pair of neutral Ar and W atoms in vacuum, lowest state found, referenced to the free atoms by scalar-relativistic ωB97M-V (remark: not checked against measurements; lacks spin-orbit coupling, which matters here) => interaction energy at a separation of 1 Å 143.3 eV, interaction energy at a separation of 1.1 Å 93.64 eV, interaction energy at a separation of 1.2 Å 62.53 eV, interaction energy at a separation of 1.3 Å 41.96 eV, interaction energy at a separation of 1.4 Å 28.17 eV, interaction energy at a separation of 1.5 Å 18.89 eV
atomic F adlayer on Rh(111), 1.01 nm² surface supercell by rev-vdW-DF2 (remark: the surface itself rearranges) => eΦ at an adsorbate coverage of 17.9 per nm² 8.56 eV, mean Bader charge per adsorbate at 17.9 per nm² -0.45 e
gas-phase dissociative ionization e⁻ + Ir(NMe2) → Ir + NMe2⁺ + 2 e⁻ by r²SCAN-D4//ωB97X-D3(BJ) (remark: not checked against measurements; a ground state's spin is unsure; the ion is taken intact, though it has a lower isomer) => thermodynamic threshold energy at 0 K 11.55 eV
low-density non-crystalline InGaZnO4 (mass density 4.75 g/cm³), In atom (bonded to 5 O at 2.05 to 2.37 Å), defect-free, melt-quenched sample 2 by r²SCAN with semicore states (remark: such values missed their lab check, which had only other elements; a learned potential made the glass) => indium-115 quadrupolar coupling C_Q 130 MHz
free-standing rutile (P42/mnm) GeO2(100) slab with 2 cation layers, zero adsorbate coverage by r²SCAN+rVV10 (remark: not checked against measurements; the film left that phase as it relaxed, and what it became depends on the search) => ⟨d_bond⟩ in cation layer 1 from the surface (both faces averaged) 1.758 Å
reaction of [Cd(H2O)7]²⁺ with C2H3N3 in water to give [Cd(C2H3N3)(H2O)5]²⁺ and 2 H2O, ligand, in any protonation state: 1,2,4-triazole by ωB97M-V/SMD//B3LYP-D4 with 12 explicit outer waters plus a DLPNO-CCSD(T) correction found without them (remark: the same calculation in ωB97M-V/SMD missed its lab check; the method's mean absolute error on like measurements is 2.3 log units) => common logarithm of the equilibrium binding constant at 25 °C 4.7
amorphous Al2O3 with 7.2 OH per nm², reaction [C6H6N]* + MoO2Cl2 → Cl* + [C6H6N]MoO2Cl at a full inhibitor layer of aniline (bound by aniline + OH* → C6H6N* + H2O; 4.5 per nm²), 1.11 nm² cell, gas at 10 Pa by transition-state theory on r²SCAN+rVV10 (remark: not checked against measurements; from a constrained structure, not a true saddle; one patch of a glass that a learned potential made; the constraint may raise the top; the slab has a lower form; with estimated vibrations) => Arrhenius activation energy Ea with the adsorbed state as initial state, T = 400 °C 1.35 eV, lg(A/s⁻¹) for the forward reaction of the adsorbed reactant, T = 400 °C 12.4, log10 k_fwd (k_fwd in s⁻¹, adsorbed reactant) at 400 °C 2.3, log10 of the fraction of impinging molecules that react at 400 °C -13.0
hydroxylated monoclinic HfO2(-111), with 2.3 terminal OH and 2.3 bridging OH per nm², surface O atom (bonded to 2 Hf, and to C of the adsorbate; 0.6 Å below the adsorbate-free surface's top heavy atom) beside intact adsorbed CoCp(CO)2, coverage 0.76 per nm² by r²SCAN on r²SCAN+rVV10 geometries (remark: a bond of the surface opens) => O Bader charge (ground state) -1.28 e